Simulation summary

At the r²SCAN level, the (001) surface of Ba3In2O5F2 in I4/mmm shows an E_vac − E_VBM of 3.5 eV. According to r2SCAN+U, SmCrO3 in Pnma has a ρ_calc of 7.34 g/cc and a formation energy ΔEcp relative to the most competing phases of -101 meV per atom. As measured, SmCrO3 (Pnma) has a density of 7.352 g/cm³ (perovskite, from unit-cell volume). According to HSE06, Ca2Ta2O7 in P21 has a calculated VBM–CBM gap of 4.9 eV. According to r²SCAN, Cu2MoSe4 in I-42m has an E_form of -0.4 eV per atom. According to r²SCAN, the (010) surface of Ca3Ga2O6 in P21/c has a γ_surf of 1.0 J/m². According to r2SCAN+U+rVV10, CuMn2O6 in P-31m has an E_form of -1.3 eV per atom. According to r²SCAN, Ni3In in P63/mmc has a bulk modulus of 167 GPa. At the r²SCAN level, a (211) slab of Ti2CoNi in Fm-3m shows a work function φ of 3.8 eV. According to PBEsol, Mg2Ti5C3 in R-3m has a net magnetic moment μ of 0.0 μ_B/atom. At the the RPA on formation and cohesion (on r2SCAN's orbitals) level, BaRh2Ge2 in I4/mmm shows a RPA cohesive energy of 4.90 eV per atom and an ACFDT-RPA formation energy of -0.738 eV per atom. According to r²SCAN, perovskite CaMoO3 has an E_form of -2.6 eV per atom. As measured, it has a formation enthalpy of -296 kcal/mol, or -2.57 eV/atom (298 K). According to r²SCAN, ZrMnFe in Amm2 has a cell volume per atom of 16 A^3/atom. According to r²SCAN, Hf3GaN in Cmcm has an E_form of -1.1 eV per atom. According to r²SCAN, SrSc2O in R-3m has a net magnetic moment μ of 0.0 μ_B/atom. At the r²SCAN level, a (11-1) slab of ZrSnO4 in P2/c shows an E_vac − E_VBM of 7.2 eV. At the a learned potential, quasi-harmonic to first order, on a structure that the potential relaxed and DFT didn't level, Al2GeTe in I-42d shows an average linear thermal expansion coefficient at room temperature (machine-learning potential) of 5.2 ppm/°C, a mean linear thermal expansion coefficient from 300 to 1000 K predicted by a machine-learning potential of 5.9 ppm/°C, an average Grüneisen parameter at room temperature from a machine-learning potential of 0.64, a thermal pressure coefficient at room temperature from a machine-learning potential of 0.90 MPa/K, a lattice thermal expansion coefficient (1/a)(da/dT) at room temperature with an ML potential of 5.6 ppm/°C and a linear thermal expansivity parallel to b at room temperature (machine-learned force field) of 5.6 ppm/°C. At the PET-MAD corrected by r2SCAN level, HfGeO4 in I41/amd (temperature: 1200) shows a maximum minus minimum axial CTE (300–1200 K, MD with a DFT-corrected MLIP) of 3.8 ppm/°C and a magnitude of the average coefficient of linear thermal expansion between 300 and 1200 K of 5.21 ppm/°C. According to r2SCAN+U, NaFeF4 in P21/c has an E_form of -2.8 eV per atom. According to r²SCAN, Mn2InGe in I4mm has a rigidity modulus of 45 GPa and a Young's modulus of 111 GPa. According to PBEsol+DMFT at 600 K, Cs2V5O13 in I4mm has a share of the density of states projected onto magnetic ions at the poorer gap edge in dynamical mean-field theory (0 if there is no gap or a wide band sets it) of 6 %. At the PBEsol level, antiperovskite Cr3GaN shows a net magnetic moment μ of 0.0 μ_B/atom. At the r²SCAN level, a (117) slab of MnFe4 in Fmmm shows a work function φ of 4.3 eV. At the r²SCAN level, Zr2Co21B6 in Fm-3m shows a largest atom-resolved magnetic moment of 2.13 Bohr magnetons, a magnetization of 1.09 T, an abs(P(EF)) of 63 % and a ferromagnetic stabilization energy relative to the lowest competing magnetic order of 19 meV per magnetic atom. According to r²SCAN, RbHSeO3 in P-1 has a calculated VBM–CBM gap of 4.8 eV. According to r2SCAN+rVV10, Bi2SeS2 in R-3m has a calculated VBM–CBM gap of 1.1 eV. At the r²SCAN level, a (31-2) slab of Y5Al3C4 in C2/m shows a γ_surf of 1.0 J/m². According to HSE06, Ba4GaSbO8 in Cmmm has a calculated minimum direct energy gap of 4.31 eV and a calculated band gap with SOC of 4.31 eV. According to RPBE against the same mixture relaxed again, TiCoPt in Cmcm (compare: mixture) has a RPBE energy relative to the mixture of competing phases of -5 meV per atom. At the r²SCAN level, cubic PtBi2 shows an E_form of -0.3 eV per atom. According to r²SCAN, a (103) slab of SrSc2F8 in I-42m has a γ_surf of 0.6 J/m². At the r2SCAN+rVV10 level, the (100) surface of Li4SnSe4 in Pnma shows an E_vac − E_VBM of 5.4 eV. At the GW (G0W0 from r2SCAN) level, CdGaSbTe in R3m (start: r²SCAN) shows a calculated VBM–CBM gap of 0.7 eV.